Computed values

rhombohedral F6NiSr (R-3m), at a pressure of 4 GPa by DFT (r2SCAN) => lowest optical phonon at the zone centre (negative if imaginary) -72.29 cm⁻¹
Sn2SiGe2 (R3m) by DFT (PBEsol) => lowest optical phonon at the zone centre (negative if imaginary) 29.34 cm⁻¹
tetragonal NiPd2Sc3 (P4/mmm) by DFT (PBEsol) => lowest optical phonon at the zone centre (negative if imaginary) 78.61 cm⁻¹
monoclinic Ag3Cl5Fr2 (C2/m), in the Fr2Na3Cl5 lattice by hybrid DFT (HSE06) => lowest optical phonon at the zone centre (negative if imaginary) -46.11 cm⁻¹